First-principles data

compound & system & functional & remark & E$_{slab}$+ads − E$_{slab}$ − E$_{ads}$,free [eV] \\
\hline
AlCl₃(ads) on β-Si₃N₄(0001), surface termination 6.0 OH/nm² + 6.0 NH/nm² & intact molecule, surface coverage 0.67 nm^-2 & RPA+rSE@PBEsol//r2SCAN+rVV10 & not checked against measurements; counts from the monomer, though the vapour can be largely dimers; the surface is metastable, as it has a lower form; a bond of the surface opens & -2.09 \\